formula & space group & system & functional & remark & result \\
\hline
a-InGaZnO$_4$ (6.9 OH/nm²) & - & In atom (in C5H8InO3; bonded to 3 O, and to 2 O of the surface) of the adsorbed product of the step O-In(acac)2* + H2O → O-In(OH)(acac)* + Hacac (earlier: In(acac)3 binds at O-H and loses acac as Hacac), adsorbate coverage of 0.86 per nm² & r2SCAN on r2SCAN+rVV10 geometries & one small patch, and a learned potential made the glass; the surface is metastable, as it has a lower form; the product may have lower forms & Bader charge of In (ground state) 1.95 e; Bader charge of In (with the core hole, counting its charge) 2.39 e; adsorbate's gain of Bader electrons with the core hole (which overstates the charge transfer) 0.27 \\
bixbyite In$_2$O$_3$ & Ia$\bar{3}$ & complex of an oxygen interstitial and gallium at the indium position, 0 charge state, on the indium site with 6 oxygen neighbors between 2.13 and 2.23 Å & DFT (r2SCAN) & - & Bader charge of In (one atom 4.0 Å from the defect's centre) 1.93 e; Bader charge of In (one atom 4.1 Å from the defect's centre) 1.93 e; Bader charge of O (one atom 5.3 Å from the defect's centre) -1.29 e \\